Computed values

Q: What does r2SCAN meta-GGA give for hexagonal Ti2TaN3 (No. 194) (spin polarization neglected)?
A: The volume per atom is 9.9 Å³/atom.

Task: estimate the HSEsol result for Cs15NaPd8I16Cl32 (Cm).
Answer: volume per atom 32.6 Å³/atom